Computed values

GGA-PBEsol gives P substituting for Ge (next to 4 Pb) in SnPb2CGe2 (P3m1) (25% P) a density of states within about 0.4 eV of the Fermi energy of 0.311 states/eV per atom. In experiments on Al0.40Ga0.60As (alloy, F-43m), the band gap is 1.92 eV (film, 296 K, band-edge photoluminescence peak energy, composition by AES). SCAN gives the (100) surface of Ga3Al2As5 (Imm2) (6.1 Å film) a computed minimum vertical band gap of 0.818 eV.